## CoGeF<sub>6</sub> (No. 148)
r2SCAN+U and HSE06 results
static permittivity: 5

## GeSi2O6 (C2/c)
r2SCAN results
electronic permittivity: 2.41
ionic permittivity: 2.11
refractive index: 1.55
birefringence: 0.052
reflectance below the gap: 0.047
electronic polarisability: 9.58 Å³ per formula unit

## K<sub>2</sub>Cu<sub>3</sub>Ge<sub>5</sub>O<sub>14</sub> (No. 2)
r2SCAN and HSE06 results
electronic permittivity: 3.08
ionic permittivity: 5.03
refractive index: 1.76
birefringence: 0.125
reflectance below the gap: 0.075
electronic polarisability: 31.9 Å³ per formula unit

## pyrochlore Sm<sub>2</sub>Zr<sub>2</sub>O<sub>7</sub>
r2SCAN results
remark: without LO-TO splitting
top optical phonon: 763 cm⁻¹

## AgZnRhF6 (P-31c), electrons
r2SCAN + spin-orbit coupling results
remark: The electrons are so heavy that they may hop rather than move in bands, which the calculation assumes
Seebeck coefficient at 900 K (doping 1e+18 per cm³): -861 μV/K
Seebeck coefficient at 900 K (doping 1e+19 per cm³): -662 μV/K
Seebeck coefficient at 900 K (doping 1e+20 per cm³): -464 μV/K
Seebeck coefficient at 900 K (doping 1e+21 per cm³): -264 μV/K

## YIn(PO<sub>4</sub>)<sub>2</sub> (No. 119)
r2SCAN results
rms displacement at 298 K (O, c): 0.073 Å
rms displacement at 298 K (O, perpendicular to c): 0.090 Å

## In2AlF6 (C2/m)
r2SCAN results
remark: has imaginary modes; may be too low, without LO-TO splitting
highest phonon frequency: 629 cm-1

## CuAl<sub>3</sub>P<sub>2</sub>Se<sub>2</sub> (No. 115), Cu 2p3/2 XPS peak
HSE06 results
binding energy from the valence band top: 929.48 eV